Simulation summary

Compound & Symmetry & Case & Theory & Mass density [g/cm^3] & Cohesive energy Ec [eV/atom] & Electronic DOS g(EF) [per eV per atom] \\
\hline
LuCrB4 & Cmmm & no spin & r²SCAN & 8.04 & 6.12 & 0.059 \\